Computed values

At the PW91 level, TiLu2MgO6 (space group P4/mmm) (remark: doubtful) shows a hole effective mass (harmonic mean over directions) of 1.263 m_e.